Calculated properties

Task: estimate the DFT-PBEsol result for substitutional Mg (Ta site) at the mixed-character 1/2⟨111⟩ dislocation with 71° between line and Burgers vector in tantalum (space group Im-3m, cubic) (Burgers vector 1/2⟨111⟩, line along ⟨111⟩, glide plane (110), one defect per 8.5 Å of line).
Answer: distance from Mg to its nearest atom (at the core) 2.88 Å, Löwdin charge of Mg (at the core) 1.17 e, distance of its best site from the core's centre 2.4 Å and excess Voronoi volume of its best site in the clean core 9.8 %